DFT results

[r2SCAN+D3(BJ)-ATM] KAgBr₂ (No. 129): effective mass of electrons = 0.31 m_e
[vdW-DF2] KLiSO4 (F-43m): effective mass of electrons = 0.63 m_e
[r²SCAN] Mg₄BiPN₆ (No. 8): effective mass of electrons = 0.38 m_e
[r²SCAN] Ag2Al2S3O (Pc): effective mass of electrons = 0.27 m_e
[GGA-PBEsol] ordered Mg₀.₅Hg₀.₅PbTe₂ (No. 6): effective mass of electrons = 0.15 m_e
[DFT-LDA] ordered GaSe₀.₇₅S₁.₂₅ (No. 1): effective mass of electrons = 0.28 m_e
[HSE] Fr₂TlGaCl₆ (No. 225): effective mass of electrons = 0.40 m_e
[SOGGA] NaInS₂ (No. 156): effective mass of electrons = 0.20 m_e
[HSE] Ag2CaSnCl6 (R3) (remark: doubtful): effective mass of electrons = 4.27 m_e
[r²SCAN] ordered SrZr₀.₅Ti₀.₅O₃ (No. 12): effective mass of electrons = 0.75 m_e
[GGA-PBEsol] Cs2RbTlF4 (P2/m): effective mass of electrons = 0.61 m_e
[GGA-PBEsol] SrPb₂Te₃ (No. 164): effective mass of electrons = 0.16 m_e
[GGA-PBEsol] NaCaSeCl (R3m): effective mass of electrons = 0.33 m_e
[GGA-PBEsol] CsCaAs (No. 129): effective mass of electrons = 0.22 m_e
[HSE] Pb2GeSeTe2 (Imm2): effective mass of electrons = 0.15 m_e
[r²SCAN] AlGa2NO7 (Cm) (remark: doubtful): effective mass of electrons = 7.55 m_e
[DFT-LDA] BeAg₂SnTe₄ (No. 82) (remark: doubtful: the gap is so narrow that the bands may be inverted): effective mass of electrons = 0.04 m_e
[r²SCAN] CdV₂O₆ (cadmium metavanadate) (No. 38): effective mass of electrons = 1.63 m_e
[HLE16] AsSAt (No. 11): effective mass of electrons = 0.29 m_e
[GGA-PBEsol] LaSeO3H (P21/m): effective mass of electrons = 2.17 m_e
[r²SCAN] K₂ScSbTe₂S₂ (No. 10): effective mass of electrons = 0.40 m_e
[mBEEF] ordered K₀.₅Rb₁.₅Se₀.₅Te₀.₅ (No. 160): effective mass of electrons = 0.36 m_e
[DFT-LDA] ScGe₂NbO₈ (No. 119): effective mass of electrons = 1.48 m_e
[r²SCAN] Ca₃PIBr₂ (No. 123): effective mass of electrons = 0.38 m_e
[r2SCAN+rVV10] Mo₃S₂SeTe₃ (No. 8): effective mass of electrons = 0.59 m_e
[r2SCAN-L] Na2ScInI4Br2 (P-1) (remark: doubtful): effective mass of electrons = 1.23 m_e
[GGA-PBEsol] SrY2Te4 (P2/m): effective mass of electrons = 0.34 m_e
[HSE12s] GaSc₃N₃As (No. 156) (remark: doubtful: the gap is so narrow that the bands may be inverted): effective mass of electrons = 0.26 m_e
[TASK] Li₂BaSiO₄ (lithium barium orthosilicate) (No. 121) (remark: doubtful): effective mass of electrons = 1.01 m_e
[DFT-LDA] ordered Sc₀.₅In₀.₂₅Al₀.₂₅N (No. 166): effective mass of electrons = 0.53 m_e
[r²SCAN] ordered Mg₀.₂Cd₀.₂Zn₀.₆O (No. 160): effective mass of electrons = 0.21 m_e
[PBEsol+D3(BJ)] KHI₂ (No. 140): effective mass of electrons = 0.81 m_e